wurtzite AlN, Au_Al defect, net charge 0, spin quantum number 1, approx. C1 local symmetry by PBEsol on HSE06 geometries => net spin on all the Al atoms 0.10 electrons, net spin on all the Au atoms 0.60 electrons, net spin on all the N atoms 1.30 electrons